crystal; symmetry; case; experimental value; method; remark; calculated energy band gap [eV]
CSe2; P42/mnm; +0.75% shear strain between [110] and [001]; -; rVV10; -; 1.92
Mg4SnSe2Te3; R3m; -; -; DFT-PBEsol; -; 0.00
ZrPd2Sb; P63/mmc; -; -; HSE12; -; 0.00
Ba2OPo; P4/nmm; -; -; hybrid DFT (HSE06); -; 2.46
TiTe3; P4/mmm; -; -; vdW-DF2; -; 0.00
Ti4SnC2Se; P-6m2; at 20 GPa; -; TM; -; 0.00
NaLiRaSnS4; I-4; -; -; TASK; -; 3.89
Dy2CuGa; P4/mmm; -2.25% uniaxial strain along [001], other dimensions held; -; DFT-PBEsol; not the ground state; 0.00
Ge2Si3; Imma; +2% biaxial strain in the (010) plane; -; hybrid DFT (HSE06); -; 0.92
Rb3KHg2Pb2; Pm; -; -; DFT-PBEsol; doubtful: the gap is so narrow that the bands may be crossed or inverted; 0.12
HfOS; P213; -; -; DFT (LDA); -; 2.69
Mn; P63/mmc; at 10 GPa, started as P63/mmc; Mn (phase not stated) at ambient pressure: band gap = 0 eV (a metal, no gap); WC; -; 0.00
PbTe; Pm-3m; at 4.5 GPa; PbTe (phase not stated) at ambient pressure: band gap = 0.29 eV (300 K, thermal band gap); DFT (r2SCAN); -; 0.00
InAl3As4; Pmm2; -; -; hybrid DFT (HSE06); -; 2.02
BaCaMn4As4; Pm; +2% biaxial strain in the (001) plane, other dimensions held; -; hybrid DFT (HSE06); -; 0.00
La4BiAs2Te; P2/m; -; -; r2SCAN+SOC; -; 0.00